Simulation summary

Compound & Space group & Case & Functional & Remark & Electron work function [eV] \\
\hline
Ba4Sr3Ca2 & C2/m & (010) surface, 13.3 Å film & PBEsol & - & 2.57 \\
AlIrTaTc & F$\bar{4}$3m & (1 1 0) slab, t$_{film}$ = 6.5 Å & r2SCAN+SOC & - & 4.71 \\
Fe$_{4}$Ge$_{2}$Y & - & (100) film, around 7 angstroms thick, outermost germanium swapped out for lead & r2SCAN & doubtful & 4.38 \\
GeOsSc & P$\bar{6}$2m & (10$\bar{1}$0) slab, t$_{film}$ = 6.0 Å & HSE06 & - & 4.06 \\
AsCoNi & P$\bar{6}$2m & (10$\bar{1}$0) slab, t$_{film}$ = 15.6 Å & r2SCAN & - & 4.82 \\
F$_{6}$PdTa & C2/m & sheet, 1-layer & r2SCAN & - & 6.13 \\
BaFe$_{2}$H$_{6}$ & P6/mmm & (10$\bar{1}$1) slab, t$_{film}$ = 9.2 Å & r2SCAN & - & 3.60 \\
Al$_{3}$Fe$_{2}$Ru & P4/mmm & (1 1 0) slab, t$_{film}$ = 6.2 Å & r2SCAN & - & 4.71 \\
BiCo$_{3}$La$_{3}$ & P6$_{3}$/m & (0001) slab, t$_{film}$ = 10.6 Å & PBEsol & - & 3.05 \\
PtZn$_{3}$ & I4/mmm & (1 0 0) slab, t$_{film}$ = 3.8 Å & PBEsol & - & 4.25 \\
Cs2TaBr6 & Fm-3m & (110) surface, 11.3 Å film & SOGGA & - & 3.72 \\
Ag4Cu & P4/nmm & (110) surface, 8.1 Å film & AM05 & - & 4.12 \\
NbVSb4 & Cm & (010) surface, 7.2 Å film & vdW-DF2 & - & 4.42 \\
CuInY & P$\bar{6}$2m & (10$\bar{1}$0) slab, t$_{film}$ = 19.3 Å & LDA & - & 3.59 \\
Cu$_{2}$NiSr & R$\bar{3}$m & (10$\bar{1}$0) slab, t$_{film}$ = 5.9 Å & r2SCAN & - & 3.44 \\
GePtZr & Pnma & (0 0 1) slab, t$_{film}$ = 3.8 Å & HSEsol & - & 3.77 \\
CaGeIr$_{2}$Si & P4/nmm & (1 0 0) slab, t$_{film}$ = 4.1 Å & HSE06 & doubtful & 4.03 \\
Mg$_{3}$PtSi$_{2}$Y$_{3}$ & P$\bar{6}$2m & (10$\bar{1}$0) slab, t$_{film}$ = 12.4 Å & PBEsol & - & 2.98 \\
Ca$_{2}$IrPdZn & Imm2 & (1 0 0) slab, t$_{film}$ = 4.2 Å & optB88-vdW & - & 2.66 \\
Al$_{2}$CaPt & R3m & (11$\bar{2}$0) slab, t$_{film}$ = 8.6 Å & LDA & - & 4.03 \\
ordered Ba$_{0.5}$Sr$_{0.5}$ & - & (10-10) film, with a thickness of about 11 Å & rMS-RPBEl & - & 2.33 \\
V2Sn & I4/mmm & (100) surface, 8.1 Å film & LDA & - & 4.05 \\
Pd2Te2SeS & #4 & (100) facet, t_film = 18.3 Å & r2SCAN & - & 4.93 \\
Ba$_{2}$InTe$_{4}$ & P2$_{1}$/m & (1 0 0) slab, t$_{film}$ = 7.8 Å & r2SCAN & doubtful & 4.59 \\